First-principles data

Q: What does rev-vdW-DF2 give for the δ-Ni2Si(100) slab in which one Si atom 3.5 Å below the Ni-terminated surface is replaced by P (b < a < c setting) (remark: this method missed its lab check on pure metals; the clean slab may be magnetic)?
A: The substitution energy (P taken from gaseous PH3 minus 3/2 H2, Si returned to solid Si) is -0.03 eV.

Task: estimate the RPBE on rescaled rev-vdW-DF2 geometries result for Ni in place of one Si atom 2.5 Å below the Ni/Si-terminated NiSi(111) surface (b < a < c setting) (remark: the same calculation in rev-vdW-DF2 missed its lab check on pure metals; a whole plane shifted sideways, so it may depend on the slab's size; metastable, as a structure with a displaced host atom lies lower).
Answer: substitution energy (Ni taken from ferromagnetic solid Ni, Si returned to solid Si) 1.17 eV and segregation energy (from the like site 4.9 Å deep, negative if this site is favored) -0.14 eV

Task: estimate the RPBE on rescaled rev-vdW-DF2 geometries result for a substitutional Ga atom in the topmost atomic layer of the stepped Ir(211) surface (remark: the same calculation in rev-vdW-DF2 missed its lab check on pure metals).
Answer: substitution energy (Ga taken from gaseous GaH3 minus 3/2 H2, Ir returned to solid Ir) -2.93 eV and segregation energy (from the like site 4.6 Å deep, negative if this site is favored) -1.60 eV

Task: estimate the RPBE on rescaled rev-vdW-DF2 geometries result for B substituting for one Rh atom at a depth of 5.2 Å in Rh(110) (structural relaxation displaces boron from the site) (remark: the same calculation in rev-vdW-DF2 missed its lab check on pure metals).
Answer: substitution energy (B taken from gaseous BH3 minus 3/2 H2, Rh returned to solid Rh) 0.02 eV